Task: estimate the r2SCAN meta-GGA result for tetragonal YPtCuGe2 [I-4m2].
Answer: wavelength (dip in reflectance) 720 nm and reflectance (dip in reflectance) 47 %

Q: What does r2SCAN meta-GGA give for tetragonal La5Au4In [P4/mmm]?
A: The wavelength (dip in reflectance) is 690 nm and the reflectance (dip in reflectance) is 58 %.

Q: What does r2SCAN meta-GGA give for cubic LuRh [Pm-3m]?
A: The wavelength (dip in reflectance) is 440 nm and the reflectance (dip in reflectance) is 22 %.

Q: What does r2SCAN meta-GGA give for trigonal ordered Sr0.5Ca0.5CuGe [P-3m1]?
A: The wavelength (dip in reflectance) is 670 nm and the reflectance (dip in reflectance) is 53 %.